When tetragonal ordered Mg$_{0.6}$Hg$_{0.4}$Se [I$\bar{4}$m2, No. 119] (+1.5% biaxial strain in the (001) plane) is calculated with r²SCAN, the orientationally averaged effective hole mass (harmonic average) is 0.405 m_e, the strain energy E$_s$ is 1.541 meV atom⁻¹ and the ⟨σ$_∥$⟩ (tension positive) is 0.598 GPa.
When monoclinic Nb$_2$FeS$_6$ [Cm, No. 8] (-0.8% uniaxial strain along [010]) is calculated with r2SCAN+D3(BJ) (remark: doubtful: two programs disagree under rVV10), the orientationally averaged effective hole mass (harmonic average) is 3.347 m_e.
When triclinic N [P$\bar{1}$, No. 2] (at 3 GPa) is calculated with vdW-DF-cx (remark: doubtful), the orientationally averaged effective hole mass (harmonic average) is 4.447 m_e.
When orthorhombic HgLi$_2$GeS$_2$Se$_2$ [Fmm2, No. 42] (+1% biaxial strain in the (001) plane) is calculated with HSE (remark: doubtful), the orientationally averaged effective hole mass (harmonic average) is 0.593 m_e.
We ran r2SCAN+D4 on C28H12F4N4O2S2 [P-1] (at 2 GPa) (remark: doubtful) and found that its orientationally averaged effective hole mass (harmonic average) is 1.101 m_e.
When orthorhombic HfNa$_2$Cs$_2$Se$_4$ [C222, No. 21] is calculated with r2SCAN+rVV10, the orientationally averaged effective hole mass (harmonic average) is 1.400 m_e.
When orthorhombic SnCdAu$_2$S$_4$ [Pmn2$_1$, No. 31] is calculated with r²SCAN (remark: doubtful), the orientationally averaged effective hole mass (harmonic average) is 0.811 m_e.
We ran GGA-PBEsol on MgCd2WN4 [I-42m] and found that its orientationally averaged effective hole mass (harmonic average) is 2.699 m_e.